r2SCAN predicts that InGaZnO4 in the R3m structure with 2.78% Br occupancy of the O positions (dopant density 1.4×10²¹ cm⁻³) (layered crystal, Ga and Zn never sharing a layer, neutral dopant supercell, m site bonded to 1 Ga and 3 Zn, cell not relaxed after doping (undoped r2SCAN lattice), no spin-orbit) (remark: not checked against measurements) has a rigid-band EF − E_CBM of the pure host at equal electron concentration of 1.338 eV and a g(EF) of the undoped host in the rigid-band model at equal electron concentration of 2.1e+21 per eV per cm³. TASK on r2SCAN geometries gives InSb (F-43m) at a substitutional Sn doping level of 2.3×10²⁰ cm⁻³ (In-site dopant fraction x = 1.56%) (neutral dopants in a periodic supercell, lattice constants fixed at the undoped r2SCAN+rVV10 values, without SOC) (remark: not checked against measurements; the sampled k-points may miss some valleys) a Fermi energy measured from the bottom of the conduction band in the dopant-free host with as many added electrons and a uniform neutralizing background of 0.898 eV. r2SCAN gives cubic BN (F-43m) with O on 1.56% of the N sites (1.3×10²¹ cm⁻³) (periodic array of neutral dopants, at the undoped r2SCAN lattice, no spin-orbit coupling) (remark: not checked against measurements) a rigid-band EF − E_CBM of the pure host at equal electron concentration of 0.480 eV and a g(EF) of the undoped host in the rigid-band model at equal electron concentration of 4.4e+21 per eV per cm³. HSE06 on r2SCAN geometries predicts that BP (F-43m) with Si on 1.56% of the B sites (6.7×10²⁰ cm⁻³) (periodic array of neutral dopants, at the undoped r2SCAN lattice, no spin-orbit coupling) (remark: not checked against measurements) has a rigid-band EF − E_CBM of the pure host at equal electron concentration of 0.200 eV and a g(EF) of the undoped host in the rigid-band model at equal electron concentration of 5.2e+21 per eV per cm³. r2SCAN predicts that rutile GeO2 (P42/mnm) with Ta on 2.08% of the Ge sites (7.5×10²⁰ cm⁻³) (periodic array of neutral dopants, at the undoped r2SCAN lattice, no spin-orbit coupling) (remark: not checked against measurements; dopant states pin the Fermi level, so the carrier count is an estimate) has an εF − εc of 0.414 eV. HSE06 on r2SCAN geometries predicts that Se_P-doped InAlP2 (P-4m2) at 6.25% site fraction, 1.4×10²¹ Se/cm³ (neutral dopants arranged periodically in an ordered alloy, fixed undoped r2SCAN cell, without spin-orbit interaction) (remark: not checked against measurements; the sampled k-points may miss some valleys) has a Fermi energy measured from the bottom of the conduction band in the dopant-free host with as many added electrons and a uniform neutralizing background of 0.437 eV. r2SCAN predicts that InN in the P63mc structure containing 4.5×10²⁰ tin impurities per cubic centimeter on 1.39% of the indium lattice positions (neutral dopants in a periodic supercell, undoped r2SCAN lattice parameters, without SOC) (remark: not checked against measurements) has a rigid-band EF − E_CBM of the pure host at equal electron concentration of 1.253 eV and a g(EF) of the undoped host in the rigid-band model at equal electron concentration of 1.1e+21 per eV per cm³. TASK on r2SCAN geometries gives Cl-doped MgZnO2 (Pmc2₁) with 1.56% of the O sites replaced by Cl (6.6×10²⁰ cm⁻³) (ordered alloy, periodic array of neutral dopants, site beside 2 Mg and 2 Zn, at the undoped r2SCAN lattice, site symmetry m, no spin-orbit coupling) (remark: not checked against measurements; another form is close in energy, and other methods may prefer it) a rigid-band EF − E_CBM of the pure host at equal electron concentration of 0.687 eV and a g(EF) of the undoped host in the rigid-band model at equal electron concentration of 1.6e+21 per eV per cm³. r2SCAN predicts that S-substituted cubic BN (F-43m) ([S] = 2.7×10²¹ cm⁻³, 3.12% of N sites) (neutral dopants in a periodic supercell, undoped r2SCAN lattice parameters, without SOC) (remark: not checked against measurements) has a rigid-band EF − E_CBM of the pure host at equal electron concentration of 0.741 eV and a g(EF) of the undoped host in the rigid-band model at equal electron concentration of 5.8e+21 per eV per cm³. HSE06 on r2SCAN geometries predicts that Se-substituted cubic BN (F-43m) ([Se] = 5.3×10²¹ cm⁻³, 6.25% of N sites) (neutral dopants in a periodic supercell, undoped r2SCAN lattice parameters, without SOC) (remark: not checked against measurements) has a Fermi energy measured from the bottom of the conduction band in the dopant-free host with as many added electrons and a uniform neutralizing background of 1.209 eV. LAK on r2SCAN geometries gives H_O-doped rutile-type GeO2 (P42/mnm) at 1.04% O-site occupancy (7.5×10^20 cm^-3) (neutral dopants in a periodic supercell, undoped r2SCAN lattice parameters, without SOC) (remark: not checked against measurements; the Fermi level is uncertain) an εF − εc of 0.664 eV. HSE06 on r2SCAN geometries predicts that AlP (F-43m) at a substitutional Si doping level of 3.8×10²⁰ cm⁻³ (Al-site dopant fraction x = 1.56%) (neutral dopants in a periodic supercell, undoped r2SCAN lattice parameters, without SOC) (remark: not checked against measurements) has a Fermi energy measured from the bottom of the conduction band in the dopant-free host with as many added electrons and a uniform neutralizing background of 0.245 eV. LAK on r2SCAN geometries predicts that Cl-substituted cubic ZnS (F-43m) ([Cl] = 1.6×10²¹ cm⁻³, 6.25% of S sites) (neutral dopants in a periodic supercell, undoped r2SCAN lattice parameters, without SOC) (remark: not checked against measurements; the sampled k-points may miss some valleys) has a Fermi energy measured from the bottom of the conduction band in the dopant-free host with as many added electrons and a uniform neutralizing background of 1.075 eV. LAK on r2SCAN geometries gives InGaZnO4 (space group R3m) with 1.56% I substitution on the O sublattice (7.7×10²⁰ cm⁻³) (Ga–Zn layer-segregated crystal, periodically repeated neutral dopant, site next to 1 Ga and 3 Zn, fixed undoped r2SCAN cell, no spin–orbit coupling) (remark: not checked against measurements) an εF − εc of 0.988 eV. HSE06 on r2SCAN geometries gives InSb (F-43m) with Te on 6.25% of the Sb sites (9.0×10²⁰ cm⁻³) (periodic array of neutral dopants, at the undoped r2SCAN+rVV10 lattice, no spin-orbit coupling) (remark: not checked against measurements; the sampled k-points may miss some valleys) a Fermi energy measured from the bottom of the conduction band in the dopant-free host with as many added electrons and a uniform neutralizing background of 1.131 eV.